{"formula": "FeHfIr2", "sg": "P4/mmm", "xc": "DFT-LDA", "heat of formation [eV per atom]": -0.6}
{"formula": "In3Al2As2Sb3", "sg": "R3m", "xc": "r²SCAN", "heat of formation [eV per atom]": -0.3}
{"formula": "Hf6PdSn", "sg": "P3", "xc": "GGA-PBEsol", "heat of formation [eV per atom]": -0.3}
{"formula": "Cu3AsTe4", "sg": "Pmn21", "xc": "GGA-PBEsol", "heat of formation [eV per atom]": 0.0}
{"formula": "O8V2W", "sg": "P1", "case": "P1 ordering, 30% unlike pairs", "xc": "r²SCAN", "heat of formation [eV per atom]": -2.4}
{"formula": "AgBaBiSr", "sg": "F-43m", "xc": "RPA@r²SCAN", "heat of formation [eV per atom]": -0.7}
{"formula": "Cu2SiSe2S", "sg": "Cmc21", "xc": "GGA-PBEsol", "heat of formation [eV per atom]": -0.3}
{"formula": "CoIrNiSi6", "sg": "P3m1", "xc": "SCAN", "remark": "doubtful: it includes the strain energy of another functional's geometry", "heat of formation [eV per atom]": -0.5}